DFT results

compound & symmetry & case & method & calculated E$_g$^dir [eV] & experiment \\
\hline
K2AgIn3Se6 & C2/c & - & PBE0 & 2.73 & - \\
bismuthinite (Bi$_2$S$_3$) & - & based on the r²SCAN-rVV10 crystal structure & r²SCAN0 & 2.79 & Bi2S3 (Pnma): smallest direct gap = 1.7 eV (electrodeposited film) \\